First-principles data

When HfPd3 (Pm-3m) is calculated with DFT (r2SCAN), the density is 13.12 g/cm³, the mean distance to the nearest neighbour is 2.813 Å, the lattice constant a is 3.979 Å and the mean distance from the Hf site to its 12 nearest neighbours is 2.813 Å.